- ferroelectric orthorhombic HfO2, indium substituting for hafnium (In_Hf), total magnetic moment 1 μB for q = 0 and 0 μB for q = -1: DD-r²SCAN + one-dimensional multiphonon theory with HSE06 coupling (remark: the same atoms are lower as another defect; from an extrapolated curve; near or past the s-wave limit, so it only shows fast capture; such values missed their lab check badly, and real capture can be far faster) direct MPE hole capture cross section at 300 K (initial charge -1) 3.8e-13 cm²
- cubic Y2O3 (Ia-3), vanadium substituting for yttrium, Y site with 6 O ligands, mean bond length 2.28 Å, net spin moment 1 μB when the charge is +3 and 0 μB when it is +2: DD-r²SCAN + one-dimensional multiphonon theory with HSE06 coupling (remark: the host also self-traps holes; the repulsion is overstated; such values missed their lab check badly, and real capture can be far faster) direct MPE hole capture cross section at 300 K (initial charge +2) 4.7e-22 cm²
- ZnO, defect pair of sodium substituting for zinc and an oxygen-site vacancy (Na_Zn–V_O), total magnetic moment 0 μB for q = +1 and 1 μB for q = 0: r²SCAN + one-dimensional multiphonon theory with HSE06 coupling (remark: one charge is never the lowest (negative U); one charge would lose its carrier to a band; from an extrapolated curve; such values missed their lab check badly, and real capture can be far faster) direct MPE hole capture cross section at 300 K (initial charge 0) 6.4e-17 cm²
- ordered Hf0.5Zr0.5O2 (Pc), defect pair of yttrium substituting for zirconium and an oxygen-site vacancy (Y_Zr–V_O), O site, CN = 1 Hf + 2 Zr, ⟨d⟩ = 2.11 Å, M = 0 μB (q = +1) and 1 μB (q = 0): HISS + one-dimensional multiphonon theory with HSE06 coupling (remark: other routes probably dominate; such values missed their lab check badly, and real capture can be far faster) direct nonradiative multiphonon electron capture cross section at T = 300 K, initial charge state +1 2.6e-15 cm²
- InGaZnO4 (P2/m), Li on Zn's site next to Sn on In's site, with its cations ordered, on the In site with 6 O neighbours at a mean 2.19 Å, net spin 2 μB at charge +2 and 1 μB at charge +1: HSE06 + one-dimensional multiphonon theory (remark: the pair isn't bound at some charges; one charge would lose its carrier to a band; from an extrapolated curve; such values missed their lab check badly, and real capture can be far faster) direct MPE hole capture cross section at 300 K (initial charge +1) 1.5e-22 cm², direct MPE hole capture cross section at 450 K (initial charge +1) 7.5e-21 cm², nonradiative hole capture coefficient at 300 K, direct multiphonon emission, for a centre initially in charge state +1 1.2e-15 cm³/s, thermal activation energy of σp near 300 K, hole capture by the defect in charge state +1 0.29 eV
- MgO (Fm-3m), interstitial O, net spin 0 μB at charge 0 and 1 μB at charge -1: HSE06 + one-dimensional multiphonon theory (remark: one charge is never the lowest (negative U); other routes probably dominate; such values missed their lab check badly, and real capture can be far faster) direct MPE hole capture cross section at 300 K (initial charge -1) 1.6e-19 cm², direct MPE hole capture cross section at 150 K (initial charge -1) 1.5e-19 cm², direct MPE hole capture cross section at 450 K (initial charge -1) 4.3e-19 cm², nonradiative hole capture coefficient at 300 K, direct multiphonon emission, for a centre initially in charge state -1 1.2e-12 cm³/s, thermal activation energy of σp near 300 K, hole capture by the defect in charge state -1 0.04 eV
- C (Fd-3m), defect pair of a substitutional germanium dopant and hydrogen in an interstitial position (Ge_C–H_i), overall spin moment 1 μB when the defect charge is 0, 0 μB when it is -1, metastable arrangement when it is 0: HSE06 + one-dimensional multiphonon theory (remark: the pair isn't bound at some charges; other routes probably dominate; such values missed their lab check badly, and real capture can be far faster) direct nonradiative multiphonon electron capture cross section at T = 300 K, initial charge state 0 3.7e-24 cm², direct nonradiative multiphonon electron capture cross section at T = 150 K, initial charge state 0 2.4e-24 cm², direct nonradiative multiphonon electron capture cross section at T = 450 K, initial charge state 0 1.2e-23 cm², direct multiphonon rate coefficient for electron capture at T = 300 K into the defect with initial charge q = 0 6.2e-17 cm³/s, Eσ for electron capture near 300 K, initial charge state q = 0 0.05 eV
- anatase (TiO2), titanium-site vacancy (V_Ti), total magnetic moment 1 μB for q = -3 and 0 μB for q = -4: DD-r²SCAN + one-dimensional multiphonon theory with HSE06 coupling (remark: one charge is never the lowest (negative U); the host also self-traps holes; from an extrapolated curve; near or past the s-wave limit, so it only shows fast capture; such values missed their lab check badly, and real capture can be far faster) direct MPE hole capture cross section at 300 K (initial charge -4) 2.1e-13 cm²
- beta-Si3N4, defect pair of carbon substituting for silicon and titanium substituting for silicon (C_Si–Ti_Si), overall spin moment 1 μB when the defect charge is -1, 0 μB when it is -2, metastable arrangement when it is -1: r²SCAN + one-dimensional multiphonon theory with HSE06 coupling (remark: the spin is unsure; from an extrapolated curve; other routes probably dominate; such values missed their lab check badly, and real capture can be far faster) direct MPE hole capture cross section at 300 K (initial charge -2) 6e-18 cm²
- β-Ga2O3, defect pair of hafnium substituting for gallium and an oxygen-site vacancy (Hf_Ga–V_O), on an Ga site with 6 O neighbours (mean 2.00 Å) and an O site with 4 Ga neighbours (mean 2.01 Å), total moment 1 μB at q = +2 and 0 μB at q = +1, metastable geometry at q = +2 and +1: HSE06 + one-dimensional multiphonon theory (remark: one charge is never the lowest (negative U); the pair isn't bound at some charges; near or past the s-wave limit, so it only shows fast capture; such values missed their lab check badly, and real capture can be far faster) direct nonradiative multiphonon electron capture cross section at T = 300 K, initial charge state +2 1.3e-13 cm², direct nonradiative multiphonon electron capture cross section at T = 150 K, initial charge state +2 1e-13 cm², direct nonradiative multiphonon electron capture cross section at T = 450 K, initial charge state +2 1.8e-13 cm², direct multiphonon rate coefficient for electron capture at T = 300 K into the defect with initial charge q = +2 3e-06 cm³/s, Eσ for electron capture near 300 K, initial charge state q = +2 0.02 eV
- monoclinic ZrO2 (P21/c), barium substituting for zirconium (Ba_Zr), total magnetic moment 1 μB for q = +1 and 0 μB for q = 0: r²SCAN + one-dimensional multiphonon theory with HSE06 coupling (remark: the same atoms are lower as another defect; the host also self-traps holes; from an extrapolated curve; such values missed their lab check badly, and real capture can be far faster) direct MPE hole capture cross section at 300 K (initial charge 0) 4.4e-16 cm²
- AlN, gold substituting for aluminum (Au_Al), total magnetic moment 2 μB for q = +2 and 3 μB for q = +1: DD-r²SCAN + one-dimensional multiphonon theory with HSE06 coupling (remark: such values missed their lab check badly, and real capture can be far faster) direct MPE hole capture cross section at 300 K (initial charge +1) 3.5e-17 cm²
- CaF2 (Fm-3m), fluorine self-interstitial (F_i), total magnetic moment 0 μB for q = +1 and 1 μB for q = 0: HISS + one-dimensional multiphonon theory with HSE06 coupling (remark: the spin is unsure; may be a broken-symmetry spin state; one vibration describes it poorly; the carrier changes its orbital on the way; such values missed their lab check badly, and real capture can be far faster) direct MPE hole capture cross section at 300 K (initial charge 0) 3.5e-21 cm²
- α-quartz SiO2, defect pair of phosphorus substituting for silicon and phosphorus substituting for silicon (P_Si–P_Si), total magnetic moment 0 μB for q = +2 and 1 μB for q = +1: r²SCAN + one-dimensional multiphonon theory with HSE06 coupling (remark: one charge is never the lowest (negative U); the pair isn't bound at some charges; one vibration describes it poorly; the carrier changes its orbital on the way; from an extrapolated curve; near or past the s-wave limit, so it only shows fast capture; such values missed their lab check badly, and real capture can be far faster) direct nonradiative multiphonon electron capture cross section at T = 300 K, initial charge state +2 4.5e-13 cm²
- sapphire (Al2O3), silver in an interstitial position (Ag_i), total magnetic moment 0 μB for q = +1 and 1 μB for q = 0: DD-r²SCAN + one-dimensional multiphonon theory with HSE06 coupling (remark: the same atoms are lower as another defect; one charge is never the lowest (negative U); from an extrapolated curve; near or past the s-wave limit, so it only shows fast capture; such values missed their lab check badly, and real capture can be far faster) direct nonradiative multiphonon electron capture cross section at T = 300 K, initial charge state +1 3.5e-12 cm²
- GaN, defect pair of germanium substituting for gallium and manganese substituting for gallium (Ge_Ga–Mn_Ga), total magnetic moment 3 μB for q = +2 and 4 μB for q = +1: HISS + one-dimensional multiphonon theory with HSE06 coupling (remark: the pair isn't bound at some charges; such values missed their lab check badly, and real capture can be far faster) direct MPE hole capture cross section at 300 K (initial charge +1) 8.7e-17 cm²